We ran transition-state theory with Eckart tunneling on ωB97M-V//ωB97X-D3(BJ) on the gas-phase reaction of W(CO)5 with CH3CH2I giving the oxidative-addition product W(C2H5)I(CO)5 (remark: this method missed its lab check on rates; may be far slower at low pressure; backside and radical paths weren't searched) and found that its log10 of the reaction probability per collision (100 °C, high-pressure limit) is -12.7, its log10 of the reaction probability per collision (200 °C, high-pressure limit) is -11.2, its log10 of the reaction probability per collision (300 °C, high-pressure limit) is -10.2 and its log10 of the reaction probability per collision (400 °C, high-pressure limit) is -9.4.

We ran transition-state theory with Eckart tunneling on ωB97M-V//ωB97X-D3(BJ) on vapor-phase SiCl2 insertion into a bond of MoF6 producing Mo(SiCl2F)F5 (remark: this method missed its lab check on rates; may be far slower at low pressure) and found that its log10 of the reaction probability per collision (100 °C, high-pressure limit) is -9.9, its log10 of the reaction probability per collision (200 °C, high-pressure limit) is -8.8, its log10 of the reaction probability per collision (300 °C, high-pressure limit) is -8.1 and its log10 of the reaction probability per collision (400 °C, high-pressure limit) is -7.6.

When the reaction Ru(EtCp)2 → C14H17Ru* + H* (by C-H scission, on the surface's metal atoms; Ru(EtCp)2 = bis(ethylcyclopentadienyl)ruthenium) at a full inhibitor layer of butanethiol (bound by BuSH → C4H9S* + ½ H2; 5.6 per nm²) on pristine (100) surface of TiN (cell footprint 1.78 nm², gas pressure set to 10 Pa) is calculated with transition-state theory on optB88-vdW//r²SCAN+rVV10 (remark: not checked against measurements; from a constrained structure, not a true saddle; the inhibitors move aside, over an unknown barrier; the reference layer relaxed to a lower form; with estimated vibrations), the log10 of the reaction probability per collision (250 °C) is -38.2.

We ran transition-state theory on optB88-vdW//r²SCAN+rVV10 on the reaction C2H5S* + H2 → EtSH + H* at a full inhibitor layer of ethanethiol (bound by EtSH → C2H5S* + ½ H2; 5.9 per nm²) on clean Mo(110) (cell footprint 1.54 nm², gas pressure set to 10 Pa) (remark: r2SCAN+rVV10 missed its lab check on layers' densities and losses; a higher saddle may lie on the way; an unconfirmed saddle; with estimated vibrations) and found that its log10 of the reaction probability per collision (250 °C) is -13.1.